We ran rVV10 on ZrSnSe4 (space group No. 11) (remark: doubtful: the gap is so narrow that the bands may be inverted) and found that its mh* (harmonic average over directions) is 0.289 m0. When K2SBr3Cl3 (space group No. 42) is calculated with HSE06, the mh* (harmonic average over directions) is 1.426 m0 and the formation energy referenced to the Fm-3m phases of K2SCl6 and K2SBr6 is 4.863 meV per atom. When ZrRhAs (space group No. 216) is calculated with WC, the mh* (harmonic average over directions) is 0.351 m0. When InGaS2Se (space group No. 8) is calculated with r²SCAN, the mh* (harmonic average over directions) is 0.898 m0.